We ran r²SCAN ΔSCF on an In atom (with a share of the trapped electrons; neighbours O at 2.15, 2.18, 2.24 and 2.26 Å; nearest metal Zn at 2.68 Å; 3.42 Å from the defect) at interstitial H (charge -1; as a hydroxyl; nearest metals In at 2.3 Å, Zn at 2.3 Å, Zn at 2.6 Å, In at 2.7 Å and In at 2.8 Å) in amorphous indium gallium zinc oxide with an atomic ratio of In:Ga:Zn = 3:1:1 (remark: not checked against measurements; a learned potential made the glass; it may ionize in a larger cell; metals trap two of the electrons, and in HSE06 such forms are almost never as stable as charge +1; without the cell's charged background, about 0.2 eV higher per unit of positive charge) and found that its XPS chemical shift ΔE$_b$ of the In 3d level relative to its mean in the defect-free film is -0.45 eV. We ran PBEsol ΔSCF on HSE06 geometries on an In atom (bonded to 5 O at 2.06 to 2.19 Å; 2.3 Å from the defect's centre; 2.1 Å into the amorphous InGaZn4O7 from the interface) at an O vacancy (charge 0; 1.4 Å into the amorphous InGaZn4O7 from the interface) in a stack of a-Al$_2$O$_3$/a-InGaZn$_4$O$_7$ stack (remark: atoms' shifts narrowly missed their lab check; one small model of the interface) and found that its In 3d binding energy shift relative to the average inside the defect-free amorphous InGaZn$_4$O$_7$ is -0.13 eV, its initial-state In 3d CLS vs. the mean line of the defect-free a-InGaZn$_4$O$_7$ interior is -0.09 eV and its core-hole screening part of the indium 3d XPS peak shift from the mean position inside the defect-free amorphous InGaZn$_4$O$_7$ layer is -0.04 eV. We ran LAK ΔSCF on r²SCAN geometries on an In atom (neighbours O at 2.11, 2.14, 2.15, 2.20, 2.24 and 2.30 Å; nearest metal Ga at 2.96 Å; 3.69 Å from the defect) at interstitial H (charge +1; as a hydroxyl; nearest metals In at 2.7 Å, In at 2.7 Å, In at 2.8 Å, In at 2.9 Å and In at 3.0 Å) in amorphous In-Ga-O with In:Ga = 3:1 (remark: not checked against measurements; a learned potential made the glass; includes a lasting rearrangement of the glass; without the cell's charged background, about 0.2 eV higher per unit of positive charge) and found that its XPS chemical shift ΔE$_b$ of the In 3d level relative to its mean in the defect-free film is -0.19 eV. We ran HSE06 ΔSCF on r²SCAN geometries on an In atom (neighbours O at 2.14, 2.14, 2.15, 2.19 and 2.22 Å; H at 2.06 Å; nearest metal In at 3.19 Å; 2.06 Å from the defect) at an O vacancy holding one H (charge +1; as H on metal; the missing O was bonded to 3 In; nearest metals In at 2.1 Å, In at 2.2 Å, In at 2.2 Å, In at 3.0 Å and In at 3.5 Å) in amorphous indium gallium zinc oxide with an atomic ratio of In:Ga:Zn = 4:1:1 (remark: not checked against measurements; a learned potential made the glass; without the cell's charged background, about 0.2 eV higher per unit of positive charge) and found that its XPS chemical shift ΔE$_b$ of the In 3d level relative to its mean in the defect-free film is 0.31 eV. We ran r²SCAN ΔSCF on an In atom (with a share of the trapped electrons; neighbours O at 2.20, 2.22, 2.26, 2.30 and 2.43 Å; nearest metal Ga at 2.76 Å; 2.92 Å from the defect) at interstitial H (charge -1; as a hydroxyl; nearest metals Ga at 2.4 Å, Zn at 2.4 Å, Ga at 2.5 Å, Ga at 2.5 Å and In at 2.8 Å) in amorphous indium gallium zinc oxide with an atomic ratio of In:Ga:Zn = 1:4:1 (remark: not checked against measurements; a learned potential made the glass; metals trap two of the electrons, and in HSE06 such forms are almost never as stable as charge +1; without the cell's charged background, about 0.2 eV higher per unit of positive charge) and found that its XPS chemical shift ΔE$_b$ of the In 3d level relative to its mean in the defect-free film is -0.35 eV. We ran HSE06 ΔSCF on r²SCAN geometries on an In atom (with a share of the trapped electrons; neighbours O at 2.17, 2.18, 2.18 and 2.24 Å; nearest metal Ga at 3.09 Å; 1.96 Å from the defect) at an O vacancy (charge 0; the missing O was bonded to 3 In and 1 Ga; nearest metals Ga at 1.5 Å, In at 2.0 Å, In at 2.4 Å, In at 2.5 Å and Ga at 3.5 Å) in amorphous In-Ga-O with In:Ga = 1:1 (remark: not checked against measurements; a learned potential made the glass) and found that its XPS chemical shift ΔE$_b$ of the In 3d level relative to its mean in the defect-free film is -0.38 eV. When an In atom (with a share of the trapped electrons; neighbours O at 2.07, 2.15, 2.23 and 2.28 Å; nearest metal In at 2.83 Å; 3.31 Å from the defect) at interstitial H (charge -1; as a hydroxyl; nearest metals In at 2.6 Å, In at 3.0 Å, In at 3.0 Å, In at 3.3 Å and In at 3.3 Å) in amorphous In-Zn-O with In:Zn = 5:1 is calculated with HSE06 ΔSCF on r²SCAN geometries (remark: not checked against measurements; a learned potential made the glass; the structure isn't a minimum in HSE06; it may ionize in a larger cell; metals trap two of the electrons, and in HSE06 such forms are almost never as stable as charge +1; includes a lasting rearrangement of the glass; without the cell's charged background, about 0.2 eV higher per unit of positive charge), the XPS chemical shift ΔE$_b$ of the In 3d level relative to its mean in the defect-free film is -0.31 eV. We ran r²SCAN ΔSCF on P on In's site next to P on In's site in zinc-blende InP [F-43m] (charge -2, atom: In with 4 P at 2.51 to 2.60 Å, 4.1 Å from the defect) (remark: such values missed their lab check, which had only other elements; one k-point can split like atoms by about 0.3 eV) and found that its E$_B$(In 3d) − E$_B$(In 3d, perfect crystal) is -0.62 eV, its initial-state contribution to the In 3d core-level shift relative to the perfect crystal is -0.58 eV and its screening contribution to the In 3d binding-energy shift with respect to the pristine crystal is -0.04 eV. When an In atom (neighbours O at 2.04, 2.13, 2.22, 2.43 and 2.60 Å; H at 1.79 Å; nearest metal Ga at 3.14 Å; 1.79 Å from the defect) at interstitial H (charge -1; as H on metal; nearest metals In at 1.8 Å, Ga at 1.9 Å, Ga at 2.3 Å, In at 2.6 Å and Ga at 3.7 Å) in amorphous In-Ga-Zn oxide (In:Ga:Zn = 3:2:1) is calculated with r²SCAN ΔSCF (remark: not checked against measurements; a learned potential made the glass; usually not the lowest form at this charge; includes a lasting rearrangement of the glass; without the cell's charged background, about 0.2 eV higher per unit of positive charge), the XPS chemical shift ΔE$_b$ of the In 3d level relative to its mean in the defect-free film is 0.26 eV. We ran LAK ΔSCF on r²SCAN geometries on an In atom (with a share of the trapped electrons; neighbours O at 2.13, 2.14, 2.19 and 2.33 Å; nearest metal In at 2.92 Å; 2.01 Å from the defect) at an O vacancy (charge 0; the missing O was bonded to 4 In; nearest metals In at 1.4 Å, In at 2.0 Å, In at 2.4 Å, In at 2.5 Å and Zn at 3.3 Å) in amorphous In-Zn-O with In:Zn = 1:1 (remark: not checked against measurements; a learned potential made the glass) and found that its XPS chemical shift ΔE$_b$ of the In 3d level relative to its mean in the defect-free film is 0.04 eV. We ran PBEsol ΔSCF on HSE06 geometries on an In atom (bonded to 7 O at 2.19 to 2.47 Å; bonded to the added O; 5.4 Å into the amorphous InGa3Zn2O8 from the other interface) at interstitial O (charge -2; 6.5 Å into the amorphous InGa3Zn2O8 from the interface) in a stack of a-Al$_2$O$_3$/a-InGa$_3$Zn$_2$O$_8$ stack (remark: atoms' shifts narrowly missed their lab check; one small model of the interface; includes a wider rearrangement of the stack; atoms move off their sites) and found that its XPS binding-energy shift of In 3d from the same atom's defect-free value is -0.42 eV, its In 3d initial-state shift referenced to the same atom without the defect is -0.41 eV and its contribution of final-state screening to the indium 3d XPS shift compared with the same atom without the defect is -0.01 eV. When an In atom (with a share of the trapped electrons; neighbours O at 2.07, 2.09 and 2.20 Å; nearest metal In at 2.86 Å; 1.93 Å from the defect) at an O vacancy (charge 0; the missing O was bonded to 4 In; nearest metals In at 1.5 Å, In at 1.9 Å, In at 2.4 Å, In at 2.6 Å and In at 3.7 Å) in amorphous indium gallium zinc oxide with an atomic ratio of In:Ga:Zn = 10:1:1 is calculated with HSE06 ΔSCF on r²SCAN geometries (remark: not checked against measurements; a learned potential made the glass; includes a lasting rearrangement of the glass), the XPS chemical shift ΔE$_b$ of the In 3d level relative to its mean in the defect-free film is -0.09 eV. We ran HSE06 ΔSCF on r²SCAN geometries on an In atom (with a share of the trapped electrons; neighbours O at 2.16, 2.17 and 2.19 Å; H at 1.91 Å; nearest metal In at 2.91 Å; 1.56 Å from the defect) at an O vacancy with one H 2.5 Å away (charge -1; as H on metal; the missing O was bonded to 4 In; the metals nearest to the vacant site are In at 1.6 Å, In at 1.9 Å, In at 2.4 Å, In at 2.6 Å and Zn at 3.6 Å) in amorphous In-Zn oxide (In:Zn = 2:1) (remark: not checked against measurements; a learned potential made the glass; it may ionize in a larger cell; metals trap two of the electrons, and in HSE06 such forms are almost never as stable as charge +1; without the cell's charged background, about 0.2 eV higher per unit of positive charge) and found that its XPS chemical shift ΔE$_b$ of the In 3d level relative to its mean in the defect-free film is -0.44 eV. When an In atom (neighbours O at 2.12, 2.12, 2.14 and 2.16 Å; H at 1.80 Å; nearest metal Zn at 2.98 Å; 1.8 Å from the defect) at interstitial H (charge -1; as H on metal; nearest metals In at 1.8 Å, In at 2.2 Å, Zn at 2.4 Å, Ga at 3.1 Å and Ga at 3.3 Å) in glassy InGaZnO$_4$ is calculated with HSE06 ΔSCF on r²SCAN geometries (remark: not checked against measurements; a learned potential made the glass; usually not the lowest form at this charge; includes a lasting rearrangement of the glass; without the cell's charged background, about 0.2 eV higher per unit of positive charge), the XPS chemical shift ΔE$_b$ of the In 3d level relative to its mean in the defect-free film is 0.05 eV. We ran LAK ΔSCF on r²SCAN geometries on an In atom (neighbours O at 2.05, 2.06, 2.07 and 2.11 Å; nearest metal In at 3.32 Å; 2.23 Å from the defect) at an O vacancy (charge +2; the missing O was bonded to 3 In; nearest metals In at 2.1 Å, In at 2.2 Å, In at 2.5 Å, In at 3.4 Å and In at 3.8 Å) in glassy In$_2$O$_3$ (remark: not checked against measurements; a learned potential made the glass; without the cell's charged background, about 0.2 eV higher per unit of positive charge) and found that its XPS chemical shift ΔE$_b$ of the In 3d level relative to its mean in the defect-free film is 0.66 eV. When an In atom (neighbours O at 2.07, 2.10, 2.12, 2.21 and 2.22 Å; nearest metal Zn at 3.15 Å) in amorphous indium gallium zinc oxide with an atomic ratio of In:Ga:Zn = 2:1:1 (quenched structure 8, no defects) is calculated with HSE06 ΔSCF on r²SCAN geometries (remark: not checked against measurements; a learned potential made the glass), the XPS chemical shift ΔE$_b$ of the In 3d level relative to its mean in the defect-free film is -0.07 eV. We ran r²SCAN ΔSCF on an In atom (with a share of the trapped electrons; neighbours O at 2.22, 2.26, 2.28 and 2.49 Å; nearest metal Ga at 2.80 Å; 2.67 Å from the defect) at interstitial H (charge -1; as a hydroxyl; nearest metals Ga at 2.5 Å, In at 2.7 Å, In at 2.8 Å, In at 3.0 Å and In at 3.1 Å) in amorphous In-Ga oxide (In:Ga = 2:1) (remark: not checked against measurements; a learned potential made the glass; it may ionize in a larger cell; metals trap two of the electrons, and in HSE06 such forms are almost never as stable as charge +1; includes a lasting rearrangement of the glass; without the cell's charged background, about 0.2 eV higher per unit of positive charge) and found that its XPS chemical shift ΔE$_b$ of the In 3d level relative to its mean in the defect-free film is -0.09 eV. When an In atom (neighbours O at 2.08, 2.15, 2.19, 2.42 and 2.61 Å; H at 1.75 Å; nearest metal Ga at 2.99 Å; 1.75 Å from the defect) at interstitial H (charge -1; as H on metal; nearest metals In at 1.7 Å, Ga at 1.8 Å, Ga at 2.5 Å, Zn at 3.1 Å and Ga at 3.4 Å) in amorphous indium gallium zinc oxide with an atomic ratio of In:Ga:Zn = 1:2:1 is calculated with r²SCAN ΔSCF (remark: not checked against measurements; a learned potential made the glass; usually not the lowest form at this charge; includes a lasting rearrangement of the glass; without the cell's charged background, about 0.2 eV higher per unit of positive charge), the XPS chemical shift ΔE$_b$ of the In 3d level relative to its mean in the defect-free film is 0.40 eV. We ran LAK ΔSCF on r²SCAN geometries on an In atom (neighbours O at 2.06, 2.08, 2.11, 2.12 and 2.23 Å; nearest metal Zn at 3.19 Å) in amorphous indium gallium zinc oxide with an atomic ratio of In:Ga:Zn = 1:3:6 (quenched structure 5, no defects) (remark: not checked against measurements; a learned potential made the glass) and found that its XPS chemical shift ΔE$_b$ of the In 3d level relative to its mean in the defect-free film is -0.02 eV. We ran LAK ΔSCF on r²SCAN geometries on an In atom (neighbours O at 2.12, 2.14, 2.14, 2.16, 2.22 and 2.43 Å; nearest metal Ga at 3.09 Å; 3.91 Å from the defect) at interstitial H (charge +1; as a hydroxyl; nearest metals Ga at 2.5 Å, Ga at 2.6 Å, In at 2.8 Å, Ga at 2.8 Å and Ga at 2.8 Å) in amorphous In-Ga-O with In:Ga = 1:5 (remark: not checked against measurements; a learned potential made the glass; includes a lasting rearrangement of the glass; without the cell's charged background, about 0.2 eV higher per unit of positive charge) and found that its XPS chemical shift ΔE$_b$ of the In 3d level relative to its mean in the defect-free film is -0.39 eV. When an In atom (with a share of the trapped electrons; neighbours O at 2.05, 2.18, 2.50 and 2.50 Å; nearest metal In at 2.72 Å; 1.36 Å from the defect) at an O vacancy holding one H (charge -1; as H on metal; the missing O was bonded to 2 In and 2 Zn; nearest metals In at 1.4 Å, In at 2.3 Å, Zn at 2.4 Å, Zn at 3.1 Å and Zn at 3.1 Å) in amorphous indium gallium zinc oxide with an atomic ratio of In:Ga:Zn = 2:1:3 is calculated with r²SCAN ΔSCF (remark: not checked against measurements; a learned potential made the glass; it may ionize in a larger cell; metals trap two of the electrons, and in HSE06 such forms are almost never as stable as charge +1; without the cell's charged background, about 0.2 eV higher per unit of positive charge), the XPS chemical shift ΔE$_b$ of the In 3d level relative to its mean in the defect-free film is -0.57 eV. When an In atom (bonded to 5 O at 1.97 to 2.34 Å; 3.1 Å from the defect's centre; 0.4 Å into the amorphous SiO2 from the interface) at an O vacancy with added H and F (charge +2; 0.3 Å into the amorphous InGaZnO4 from the interface) in a stack of amorphous SiO2 on amorphous InGaZnO4 is calculated with r²SCAN ΔSCF on HSE06 geometries (remark: atoms' shifts narrowly missed their lab check; one small model of the interface; includes a wider rearrangement of the stack; includes this model's interface dipole), the In 3d binding energy shift relative to the average inside the defect-free amorphous InGaZnO$_4$ is 0.87 eV. We ran HSE06 ΔSCF on r²SCAN geometries on an In atom (neighbours O at 2.02, 2.07, 2.28, 2.28, 2.32 and 2.56 Å; nearest metal In at 3.07 Å; 3.96 Å from the defect) at an O vacancy (charge +2; the missing O was bonded to 1 In and 3 Ga; nearest metals Ga at 1.8 Å, Ga at 2.3 Å, In at 2.8 Å, Ga at 3.2 Å and Ga at 3.5 Å) in amorphous In-Ga oxide (In:Ga = 1:2) (remark: not checked against measurements; a learned potential made the glass; without the cell's charged background, about 0.2 eV higher per unit of positive charge) and found that its XPS chemical shift ΔE$_b$ of the In 3d level relative to its mean in the defect-free film is 0.28 eV. We ran LAK ΔSCF on r²SCAN geometries on the metal atom (of those within 4 Å) whose 1s level changes most at interstitial H (charge +1) in amorphous indium gallium zinc oxide with an atomic ratio of In:Ga:Zn = 5:1:3 (remark: not checked against measurements; a learned potential made the glass; without the cell's charged background, about 0.2 eV higher per unit of positive charge; some sites aren't minima in HSE06; some sites include a lasting rearrangement of the glass) and found that its mean In 3d core-level binding-energy shift over 14 In sites (relative to the In mean in the defect-free film) is 0.24 eV, its minimum In 3d core-level shift (CLS) across 14 In sites, referenced to the mean In binding energy in the defect-free film is -0.19 eV, its In 3d binding energy minus its mean over In atoms in the defect-free film, highest of 14 sites where the atom in question is In is 0.84 eV, its In 3d ⟨ΔE$_b$⟩ over the 9 sites with bonds to 5 O (zero at the mean In binding energy of the film without defects) is 0.28 eV, its In 3d ⟨ΔE$_b$⟩ over the 5 sites with bonds to 6 O (zero at the mean In binding energy of the film without defects) is 0.18 eV and its mean Zn 2p core-level binding-energy shift over 8 Zn sites (relative to the Zn mean in the defect-free film) is 0.15 eV.